bare monoclinic HfO2(001), F atom (bonded to W, and to Hf of the surface; F-W 2.15 Å, F-surface Hf 2.13 Å) of intact adsorbed WF6, coverage 0.95 per nm² by HSE06 ΔSCF on r2SCAN+rVV10 geometries (remark: not checked against measurements; the surface is metastable, as it has a lower form; at best metastable, as a reacted form is lower; a bond of the surface opens) -> F 1s binding energy minus that of F bonded to W in gaseous WF6 -2.24 eV